Computed values

We ran r²SCAN on UAsS in #129 and found that its visible transmittance T<sub>vis</sub> at a film thickness of 10 nm is 50 %. When Ni<sub>2</sub>Sr<sub>2</sub>AsP in #187 is calculated with r²SCAN, the visible transmittance T<sub>vis</sub> at a film thickness of 10 nm is 48 %. When BaMgPt2Si2 in P-3m1 is calculated with r²SCAN, the visible transmittance T<sub>vis</sub> at a film thickness of 10 nm is 45 %. We ran r2SCAN+rVV10 on CuBaSb<sub>3</sub> in #63 and found that its visible transmittance T<sub>vis</sub> at a film thickness of 10 nm is 26 %. We ran r²SCAN on Pt<sub>2</sub>MgCaSi<sub>2</sub> in #164 and found that its visible transmittance T<sub>vis</sub> at a film thickness of 10 nm is 40 %. We ran r²SCAN on IrRhMg<sub>4</sub>Ge<sub>2</sub> in #187 and found that its visible transmittance T<sub>vis</sub> at a film thickness of 10 nm is 29 %. When GaSc<sub>4</sub>GeN<sub>2</sub> in #187 is calculated with r²SCAN, the visible transmittance T<sub>vis</sub> at a film thickness of 10 nm is 32 %. When LaAsSe in #139 is calculated with r2SCAN+rVV10, the visible transmittance T<sub>vis</sub> at a film thickness of 10 nm is 66 %. When Ag<sub>6</sub>BaSb<sub>2</sub> in #123 is calculated with r²SCAN, the visible transmittance T<sub>vis</sub> at a film thickness of 10 nm is 34 %. When Ca2IrAuN in P4/mmm is calculated with r²SCAN, the visible transmittance T<sub>vis</sub> at a film thickness of 10 nm is 34 %. We ran r²SCAN on RhNiCa<sub>2</sub>N<sub>2</sub> in #47 and found that its visible transmittance T<sub>vis</sub> at a film thickness of 10 nm is 51 %. We ran r2SCAN+rVV10 on La2Se5 in Cmcm and found that its visible transmittance T<sub>vis</sub> at a film thickness of 10 nm is 66 %.